NiCuAl₂ (Fm-3m), (110) face, film 6.2 angstroms in thickness / vdW-DF2 (remark: doubtful) / work function 4.90 eV
hexagonal Sb2Te (P-3m1) / LDA (remark: doubtful) / density of states within about 0.4 eV of the Fermi level 0.190 states/eV per atom